Calculated properties

1. Ag2CdSiSe2S2 in C2: DD-r2SCANH with spin-orbit coupling calculated band gap 2.07 eV